DFT results

compound, system, theory, remark, result
the reaction SiH2Br2* → SiHBr2* + H* on Si-terminated tetragonal MoSi2(112), -, harmonic transition-state theory on RPBE//rev-vdW-DF2, -, "log10(k_rev/s⁻¹) at 300 °C, per site at unit coverages -1.0; common logarithm of the reaction probability per molecule striking the surface from the gas at 300 °C -9.5"
conversion of surface-bound Al(CH₃)₃Cl and MoOCl₂ into surface-bound Al(CH₃)₂Cl and MoO(CH₃)Cl₂ on Mo(110), -, harmonic transition-state theory on rev-vdW-DF2, "this method missed its lab check on barriers; a bond is so stretched that an adsorbate may be little more than its pieces; close to its periodic image, so may depend on the cell's size; a lower path, on which other bonds change too, may exist; only an estimate, as no saddle converged", "log10(k_rev/s⁻¹) at 300 °C, per site at unit coverages 3.3"
the reaction Al(CH3)2Cl2* + Ti(CH3)Cl2* → Ti(CH3)2Cl2* + Al(CH3)Cl2* on Al-terminated γ-TiAl(110), -, harmonic transition-state theory on r2SCAN+rVV10//rev-vdW-DF2, "the same calculation in rev-vdW-DF2 missed its lab check on barriers; only an estimate, as no saddle converged; the slab's lower magnetic state isn't used", "log10(k_rev/s⁻¹) at 300 °C, per site at unit coverages -0.1"
reaction TiF4* + SiCl3* → TiF3* + SiCl3F* on Si-terminated C49-TiSi2(021) (axes a < c < b), -, harmonic transition-state theory on optB88-vdW//rev-vdW-DF2, "the same calculation in rev-vdW-DF2 missed its lab check on barriers; the surface itself rearranges; the saddle is only one stage's, and another may be higher; DFT didn't follow the whole path", "log10(k_rev/s⁻¹) at 300 °C, per site at unit coverages 4.4"
Al–amidinate cleavage on Al/Co-terminated CoAl(110) (Al(CH₃CH(CH₂)CH₃)2(Me-amd)* → Al(CH₃CH(CH₂)CH₃)2* + Me-amd*), "Me-amd: N,N'-dimethylacetamidinate", harmonic transition-state theory on optB88-vdW//rev-vdW-DF2, the same calculation in rev-vdW-DF2 missed its lab check on barriers, "log10(k_rev/s⁻¹) at 300 °C, per site at unit coverages 7.8; common logarithm of the reaction probability per molecule striking the surface from the gas at 300 °C 0.0"
the reaction Ru(CH2C(CH)CH2)(CO)3* → Ru(CO)3* + CH2C(CH)CH2* on Ru(10-11), -, harmonic transition-state theory on optB88-vdW//rev-vdW-DF2, "the same calculation in rev-vdW-DF2 missed its lab check on barriers; a ligand is bound by another atom than usual; only an estimate, as no saddle converged", "log10(k_rev/s⁻¹) at 300 °C, per site at unit coverages 8.9"
reaction hfac* + HI* → Hhfac* + I* on Rh(111), "Hhfac: hexafluoroacetylacetone (enol), hfac: hexafluoroacetylacetonate", harmonic transition-state theory on rev-vdW-DF2, this method missed its lab check on barriers, "log10(k_rev/s⁻¹) at 300 °C, per site at unit coverages -1.7"
elementary step MoO₂(NH₃)* → MoO₂* + NH₃* on the Mo/N termination of β-Mo₂N(001), -, harmonic transition-state theory on rev-vdW-DF2, this method missed its lab check on barriers; the program warned about an electronic state, "log10(k_rev/s⁻¹) at 300 °C, per site at unit coverages 6.3"
dissociation of adsorbed Si₂Cl₆ into 2 adsorbed SiCl₃ on Si-terminated IrSi(011) (lattice parameters b < a < c), -, harmonic transition-state theory on RPBE//rev-vdW-DF2, "only an estimate, as no saddle converged", "log10(k_rev/s⁻¹) at 300 °C, per site at unit coverages -12.4; common logarithm of the reaction probability per molecule striking the surface from the gas at 300 °C -18.3"
RuH(PF₃)₃* dissociation to RuH(PF₃)₂* + PF₃* on RuAl(100)-Al, -, harmonic transition-state theory on r2SCAN+rVV10//rev-vdW-DF2, "the same calculation in rev-vdW-DF2 missed its lab check on barriers; an adsorbate has partly split; only an estimate, as no saddle converged", "log10(k_rev/s⁻¹) at 300 °C, per site at unit coverages 0.9"